Calculated properties

InGa3AsSb3 [Cm], at 3 GPa by r2SCAN+SOC -> near-Fermi-level density of states (DOS, window half-width ≈ 0.2 eV) 0.353 states/eV per atom